{"compound": "ζ′-Au5Sn", "system": "zirconium on the tin site, 1 in every 4 substituted", "method": "DFT-r2SCAN", "substitution energy [eV]": -1.81}
{"compound": "ytterbium dodecaboride (001) surface", "space_group": "Fm-3m", "system": "film 3.7 angstroms in thickness", "method": "DFT-HSE06", "remark": "doubtful: it includes the strain energy of another functional's geometry", "surface energy [J/m2]": 4.02}